{"formula": "GdSH", "sg": "P4/nmm", "case": "2 GPa", "xc": "DFT-r2SCAN", "V/N [Å^3/atom]": 15.5}
{"formula": "Pt2Cu4Al", "sg": "R3m", "case": "on the lattice of Ni2Cu4Al", "xc": "DFT-HSE06", "computed E_gap [eV]": 0.00}
{"formula": "Sr4N2BrI", "sg": "R-3m", "xc": "TPSS", "remark": "doubtful: it includes the strain energy of another functional's geometry", "formation energy [eV/atom]": -1.29}
{"formula": "MoRh2Pt intermetallic", "sg": "Pmm2", "case": "uniaxial [010] strain of +1.5%", "xc": "TPSS", "electronic DOS in a window of about ±0.2 eV centered on the Fermi energy [states/eV per atom]": 1.083, "average vF [10⁵ m/s]": 3.531}
{"formula": "FeCu2Al4 intermetallic", "sg": "I4/mmm", "xc": "DFT-PBEsol", "computed E_gap [eV]": 0.00}
{"formula": "CrAu3 intermetallic", "sg": "Pm-3m", "xc": "DFT-HSE06", "electronic DOS in a window of about ±0.2 eV centered on the Fermi energy [states/eV per atom]": 0.251, "spin polarisation near the Fermi level [%]": -35.02, "largest on-site spin moment [μ_B]": 4.162}
{"formula": "CdClI", "sg": "Cm", "case": "Cm order with 50% unlike pairs", "xc": "DD-r²SCANH", "computed E_gap [eV]": 3.80}
{"formula": "yttrium gallium oxide YGaO3", "sg": "Pm-3m", "xc": "BEEF-vdW", "formation energy [eV/atom]": -2.48}